BaGa2Al2 (110) surface (No. 139) by r2SCAN → surface energy 0.91 J/m²
Ag3SnGe3SiP6 (No. 23) by r2SCAN+rVV10 → net magnetic moment 0.00 μB per atom
Ca2MgTe3 (01-13) surface (No. 164) by r2SCAN+rVV10 → surface energy 0.50 J/m²
Bi12TiO20 (I23) by r2SCAN → computed Kane energy of the transition across the least direct gap 0.03 eV
CaDy2Ta2WN6 (Cmcm) by r2SCAN → formation energy -1.47 eV per atom
Cs2TlSb7 (001) surface (No. 2) by r2SCAN+rVV10 (remark: perhaps lowered by a distortion) → surface energy 0.14 J/m²
ordered HgGeAs0.5P1.5 (No. 5) by r2SCAN → volume 23.1 Å³ per atom
Sc4ZrP5 (No. 71) by r2SCAN with the coupling to phonons → Sommerfeld coefficient γ in r2SCAN, with any correction for spin-orbit coupling 5.33 mJ/(mol K²)
Fe8Sn (3-1-21) surface (No. 148) by r2SCAN → work function 3.99 eV
CrSiS3 (C2/m) by r2SCAN+rVV10 → net magnetic moment 0.00 μB per atom
CuNi4O5 (No. 12) by r2SCAN+U → density 6.78 g/cm³, energy above competing phases 15 meV/atom
PtHfO4 (No. 74), temperature: 300 by Boltzmann equation in r2SCAN → mean lattice thermal conductivity at 300 K by the Boltzmann equation in r2SCAN 22.40 W/(m K), lattice thermal conductivity in its worst direction at 300 K by the Boltzmann equation in r2SCAN 15.20 W/(m K), ratio of the best direction's lattice thermal conductivity to the worst's at 300 K by the Boltzmann equation in r2SCAN 2.28, mean width of the phonons, as a share of their frequency, at 300 K by the Boltzmann equation in r2SCAN 0.90 %, share of the lattice thermal conductivity that is tunnelling between modes at 300 K by the Boltzmann equation in r2SCAN 1.18 %